Computed values

compound, symmetry, method, shear modulus [GPa], Young's modulus of elasticity [GPa], Poisson's ratio ν, density [g/cm^3], K [GPa], A^U
Sc4ZrCu, "P4/mmm, No. 123", r2SCAN meta-GGA, 35.4, 90.2, 0.28, 4.18, 66.9, 0.53
Ti4N5, I4/m, r2SCAN meta-GGA, 168, 408, 0.21, 4.74, 232, 0.12
CaZnGe, "P-6m2, No. 187", r2SCAN meta-GGA, 41.2, 99.3, 0.21, 4.52, 52.7, 0.79
LaYCo2, "Amm2, No. 38", r2SCAN meta-GGA, 20.1, 52.6, 0.31, 6.25, 40.2, 2.0